With PET-OMat-S (machine-learned potential), we obtain for BGa3Ti2 (Imm2, no. 44) (remark: doubtful: the cell and its end members may not have kept one structure) an excess enthalpy over a mechanical mixture of P6/mmm TiB2 and P6/mmm TiGa2 of 311.6 meV per atom.